| Compound | Space group | Case | Method | Remark | Log10 of the diffusivity in m²/s (100 °C) | Log10 of the diffusivity in m²/s (400 °C) | Log10 of the diffusivity in m²/s (800 °C) | Activation energy of diffusion (Arrhenius slope at 400 °C) [eV] | Log10 of the diffusion prefactor D0 in m²/s (400 °C) |
|---|---|---|---|---|---|---|---|---|---|
| MoP | P-6m2 | N_i migration, slowest direction, parallel to [001] | r²SCAN+rVV10 + harmonic transition-state theory on rescaled r²SCAN geometries and vibrations | not checked against measurements; most of the impurity would be trapped at vacancies, so a measured diffusivity would be lower | -38.6 | -23.9 | -17.2 | 2.43 | -5.7 |